Simulation summary

| Compound | Symmetry | Method | Result |
|---|---|---|---|
| Au$_{3}$SrSb | Cmcm | r2SCAN+rVV10 | mean Bader charge (Sr) 1.50 e; mean Bader charge (Au) -0.55 e; mean Bader charge (Sb) 0.16 e |
| Ti9C2N4 | P-3c1 | r2SCAN | absorption of a small sphere in water (400 to 700 nm) 15 μm²/μm³; absorption of a small sphere in water (700 to 1350 nm) 6.2 μm²/μm³ |